## gaseous TiF4(OH2), name: aquatetrafluorotitanium
binary-encounter-Bethe (BEB) theory on G0W0 levels//ωB97X-D3(BJ) results
remark: not checked against measurements
total electron-impact ionization cross section at 200 eV: 9.45 Å²
total electron-impact ionization cross section at 500 eV: 6.26 Å²
total electron-impact ionization cross section at 1000 eV: 3.99 Å²

## gaseous SnF(OH)3, name: fluorotrihydroxotin
binary-encounter-Bethe (BEB) theory on G0W0 levels//ωB97X-D3(BJ) results
remark: not checked against measurements
total electron-impact ionization cross section at 200 eV: 8.74 Å²
total electron-impact ionization cross section at 500 eV: 5.47 Å²
total electron-impact ionization cross section at 1000 eV: 3.41 Å²